First-principles data

At the VASP (PBE) level, cation-initiated Si$_{3}$Ge on GaAs under +1% strain (remark: positive if it keeps its carrier in the second material) shows a VBO of -0.417 eV and a conduction band offset (CBO) of 0.129 eV. According to VASP (LAK), cation-initiated MgZnCd$_{2}$Se$_{4}$ on GaInAs$_{2}$ under +0.9% strain (remark: positive if it keeps its carrier in the second material) has a VBO of 1.46 eV. According to HSE06 with PBE spin-orbit shift and PBE potential alignment, AlIn3PAs3 on AlGaAsSb at +1.2% strain, cation first (remark: positive if it keeps its carrier in the second material) has a VBO of 0.451 eV and a conduction band offset (CBO) of -0.161 eV. At the DFT code (PBE) level, cation-initiated AlInP$_{2}$ on GaInAs$_{2}$ under +0% strain (remark: positive if it keeps its carrier in the second material) shows a VBO of 0.415 eV and a conduction band offset (CBO) of 1.05 eV.